An ordered monolayer of the thiol C18H38S (R-SH → RS* + ½ H2, R = octadecyl) on bare Cu(110) was studied in r2SCAN+rVV10 on rev-vdW-DF2 geometries (remark: this kind of calculation missed its lab check; without the metal adatoms that real thiolates bind), where its surface density that minimises the energy per adsorbed molecule (3.72, 4.46 and 5.58 compared) equals 4.46 molecules/nm².
An ordered monolayer of the alcohol C12H26O (R-OH → RO* + ½ H2, R = dodecyl) on pristine (111) facet of Pt was studied in optB88-vdW on rev-vdW-DF2 geometries (remark: this kind of calculation missed its lab check), where its surface density that minimises the energy per adsorbed molecule (3.75, 4.28 and 5 compared) equals 3.75 molecules/nm².